Relaxed structures from a DFT study of the gas-phase abstraction HfCl4 + GeH3 → HfCl3 + GeH3Cl

They can include metastable forms and fragments. Learned potentials proposed many of the starting structures.

The reactants' complex (4 Cl, 1 Ge, 3 H and 1 Hf atoms, doublet), relaxed in ωB97X-D3(BJ):
9
pbc="F F F"
Hf 0.668 -0.957 -0.82
Cl 2.173 0.823 -0.694
Cl -1.291 -0.48 -1.997
Cl 0.33 -2.083 1.197
Cl 1.758 -2.519 -2.159
Ge -0.765 1.097 0.941
H -0.916 2.35 0.072
H 0.151 1.312 2.15
H -2.108 0.457 1.311
